Compound  Space group  Method  Dimensionless figure of merit at 900 K, optimised over electron concentration, with the phonon thermal conductivity scaled from 300 K
MgZn3Se4  I-42m  derived from AMSET without the carriers' screening of phonons (r2SCAN's bands fitted to HSE06's, with spin-orbit coupling), and from the phonons' Boltzmann equation (r2SCAN+rVV10)  0.111
CaAl2Sb2O7  R32  derived from AMSET without the carriers' screening of phonons (r2SCAN's bands fitted to HSE06's, with spin-orbit coupling), and from the phonons' Boltzmann equation (r2SCAN)  0.2348